Calculated properties

MgAu8In2 in C2/m; r²SCAN; ħω_p (intraband, unscreened) 6.50 eV; smallest principal Drude plasma energy ħω_p 5.75 eV; Q$_{LSP}$ (−ε′/ε″) at 633 nm 1.3; solar absorptance of an opaque sample 22 %; daylight transmission at 10 nm thickness 27 %; hyperbolic spectral bandwidth Δ(ħω) 0.00 eV
NiGe$_{2}$ in Fm-3m; r²SCAN; ħω_p (intraband, unscreened) 6.53 eV; first (lowest) plasmon energy 18.34 eV; solar absorptance of an opaque sample 38 %; daylight transmission at 10 nm thickness 12 %; interband ε$_{2}$ averaged over 800–2500 nm 20
Hf$_{2}$V$_{3}$Cr in R-3m; r²SCAN; ħω_p (intraband, unscreened) 3.18 eV; first (lowest) plasmon energy 19.13 eV; Q$_{LSP}$ (−ε′/ε″) at 633 nm 0.04; solar absorptance of an opaque sample 40 %; daylight transmission at 10 nm thickness 15 %; hyperbolic spectral bandwidth Δ(ħω) 0.00 eV
La$_{3}$Rh$_{7}$P$_{4}$ in C2/m; r²SCAN; ħω_p (intraband, unscreened) 2.33 eV; smallest principal Drude plasma energy ħω_p 2.24 eV; first (lowest) plasmon energy 15.59 eV; solar absorptance of an opaque sample 48 %; daylight transmission at 10 nm thickness 25 %; hyperbolic spectral bandwidth Δ(ħω) 0.00 eV
CaRh3GaSn in P-6m2; r²SCAN; ħω_p (intraband, unscreened) 5.17 eV; smallest principal Drude plasma energy ħω_p 2.88 eV; first (lowest) plasmon energy 12.41 eV; Q$_{LSP}$ (−ε′/ε″) at 633 nm 0.38; solar absorptance of an opaque sample 37 %; daylight transmission at 10 nm thickness 33 %
NiGaSn in F-43m; r²SCAN; ħω_p (intraband, unscreened) 7.35 eV; first (lowest) plasmon energy 14.93 eV; solar absorptance of an opaque sample 34 %; daylight transmission at 10 nm thickness 16 %; interband ε$_{2}$ averaged over 800–2500 nm 13
SrRhZn in P4/nmm; r²SCAN; ħω_p (intraband, unscreened) 3.92 eV; smallest principal Drude plasma energy ħω_p 3.10 eV; first (lowest) plasmon energy 10.26 eV; solar absorptance of an opaque sample 49 %; daylight transmission at 10 nm thickness 30 %; hyperbolic spectral bandwidth Δ(ħω) 0.00 eV
Ta$_{2}$Ni$_{3}$Si in R-3m; r²SCAN; ħω_p (intraband, unscreened) 3.63 eV; smallest principal Drude plasma energy ħω_p 3.35 eV; first (lowest) plasmon energy 20.88 eV; Q$_{LSP}$ (−ε′/ε″) at 633 nm 0.05; solar absorptance of an opaque sample 42 %; daylight transmission at 10 nm thickness 23 %
Sc$_{3}$N$_{2}$ in P-3m1; r²SCAN; ħω_p (intraband, unscreened) 3.26 eV; smallest principal Drude plasma energy ħω_p 1.54 eV; first (lowest) plasmon energy 12.62 eV; Q$_{LSP}$ (−ε′/ε″) at 633 nm 0.40; solar absorptance of an opaque sample 54 %; daylight transmission at 10 nm thickness 54 %
ScCuZn$_{2}$ in Fm-3m; r²SCAN; ħω_p (intraband, unscreened) 4.86 eV; first (lowest) plasmon energy 13.67 eV; Q$_{LSP}$ (−ε′/ε″) at 633 nm 0.37; solar absorptance of an opaque sample 45 %; daylight transmission at 10 nm thickness 40 %; interband ε$_{2}$ averaged over 800–2500 nm 21
MnFeNiAl in F-43m; r²SCAN; ħω_p (intraband, unscreened) 2.67 eV; first (lowest) plasmon energy 16.66 eV; solar absorptance of an opaque sample 45 %; daylight transmission at 10 nm thickness 20 %; interband ε$_{2}$ averaged over 800–2500 nm 31
TaCoB$_{3}$ in Cmcm; r²SCAN; ħω_p (intraband, unscreened) 4.06 eV; smallest principal Drude plasma energy ħω_p 3.48 eV; solar absorptance of an opaque sample 42 %; daylight transmission at 10 nm thickness 19 %; interband ε$_{2}$ averaged over 800–2500 nm 37